When atomic F adsorbed on α-cristobalite SiO2(101) with 4.9 Si-CH3 per nm² (areal density of adsorbates: 0.61 nm⁻²) is calculated with r2SCAN+rVV10 (remark: at best metastable, as a reacted form is lower in r2SCAN+rVV10; a bond of the surface opens), the shortest adsorbate–surface F–Si distance is 1.60 Å.